Calculated properties

At the DD-RSH-CAM level, PtSn2S6 (P-3m1, #164) shows a calculated band gap of 1.66 eV. At the TM level, TiTaS2Se2 (C2/m) shows a calculated band gap of 0.00 eV.